{"compound": "a-InGaZnO4 at a low density of 5.24 g/cm³", "system": "Ga atom (bonded to 4 O; 3.51 Å from the defect) at interstitial H (charge -1; as H on metal; nearest metals Ga at 1.6 Å, Zn at 2.4 Å, Zn at 2.4 Å, Zn at 2.8 Å and In at 3.0 Å)", "method": "r2SCAN meta-GGA", "remark": "such values missed their lab check; a learned potential made the glass; usually not the lowest form at this charge", "C_Q(⁷¹Ga) [MHz]": 23.2, "quadrupolar asymmetry parameter η_Q": 0.77}